Computed values

## tetragonal ZnCo3Cr2 (space group #123)
r2SCAN results
imaginary part of the interband dielectric function at 0.5 eV: 62
imaginary part of the interband dielectric function at 0.75 eV: 41
imaginary part of the interband dielectric function at 1 eV: 28
imaginary part of the interband dielectric function at 1.25 eV: 30
imaginary part of the interband dielectric function at 1.5 eV: 29
imaginary part of the interband dielectric function at 2 eV: 36

## rhombohedral RhYGe2 (space group #166)
r2SCAN results
imaginary part of the interband dielectric function at 0.5 eV: 34
imaginary part of the interband dielectric function at 0.75 eV: 28
imaginary part of the interband dielectric function at 1 eV: 29
imaginary part of the interband dielectric function at 1.25 eV: 23
imaginary part of the interband dielectric function at 1.5 eV: 19
imaginary part of the interband dielectric function at 2 eV: 12

## Tb2RuB6 (space group Pbam)
r2SCAN results
imaginary part of the interband dielectric function at 3 eV: 16
imaginary part of the interband dielectric function at 5 eV: 8.8

## YbRh6As4 (space group P-6m2)
r2SCAN results
imaginary part of the interband dielectric function at 3 eV: 14
imaginary part of the interband dielectric function at 5 eV: 8.4

## tetragonal SnFeSc2C (space group #123)
r2SCAN results
imaginary part of the interband dielectric function at 3 eV: 14
imaginary part of the interband dielectric function at 5 eV: 7.8

## tetragonal ordered Mg0.5Zn0.5Zr3 (space group #123)
r2SCAN results
imaginary part of the interband dielectric function at 3 eV: 16
imaginary part of the interband dielectric function at 5 eV: 5.5

## orthorhombic Pd2MgY2 (space group #71)
r2SCAN results
imaginary part of the interband dielectric function at 3 eV: 6.0
imaginary part of the interband dielectric function at 5 eV: 5.8

## Ni5GeSe2 (space group I4/mmm)
r²SCAN+rVV10 results
imaginary part of the interband dielectric function at 3 eV: 5.9
imaginary part of the interband dielectric function at 5 eV: 6.2

## monoclinic NbTa5C6 (space group #12)
r2SCAN results
imaginary part of the interband dielectric function at 0.5 eV: 46
imaginary part of the interband dielectric function at 0.75 eV: 19
imaginary part of the interband dielectric function at 1 eV: 13
imaginary part of the interband dielectric function at 1.25 eV: 12
imaginary part of the interband dielectric function at 1.5 eV: 9.7
imaginary part of the interband dielectric function at 2 eV: 8.4

## tetragonal GaCrTi2 (space group #123)
r2SCAN results
imaginary part of the interband dielectric function at 3 eV: 24
imaginary part of the interband dielectric function at 5 eV: 9.3

## monoclinic AuAgPd (space group #12)
r2SCAN results
imaginary part of the interband dielectric function at 0.5 eV: 36
imaginary part of the interband dielectric function at 0.75 eV: 28
imaginary part of the interband dielectric function at 1 eV: 20
imaginary part of the interband dielectric function at 1.25 eV: 21
imaginary part of the interband dielectric function at 1.5 eV: 20
imaginary part of the interband dielectric function at 2 eV: 17

## monoclinic Zn3Cu2Sc2 (space group #12)
r2SCAN results
imaginary part of the interband dielectric function at 0.5 eV: 91
imaginary part of the interband dielectric function at 0.75 eV: 72
imaginary part of the interband dielectric function at 1 eV: 45
imaginary part of the interband dielectric function at 1.25 eV: 31
imaginary part of the interband dielectric function at 1.5 eV: 22
imaginary part of the interband dielectric function at 2 eV: 16

## orthorhombic Au3Ca2As (space group #69)
r2SCAN results
imaginary part of the interband dielectric function at 3 eV: 7.9
imaginary part of the interband dielectric function at 5 eV: 6.1

## hexagonal InPd2Mg4 (space group #194)
r2SCAN results
imaginary part of the interband dielectric function at 3 eV: 6.4
imaginary part of the interband dielectric function at 5 eV: 3.1

## Pd8Ge2S (space group C2/m)
r2SCAN results
imaginary part of the interband dielectric function at 0.5 eV: 67
imaginary part of the interband dielectric function at 0.75 eV: 34
imaginary part of the interband dielectric function at 1 eV: 23
imaginary part of the interband dielectric function at 1.25 eV: 24
imaginary part of the interband dielectric function at 1.5 eV: 22
imaginary part of the interband dielectric function at 2 eV: 20

## tetragonal Sn2MgScBa (space group #119)
r2SCAN results
imaginary part of the interband dielectric function at 3 eV: 13
imaginary part of the interband dielectric function at 5 eV: 6.7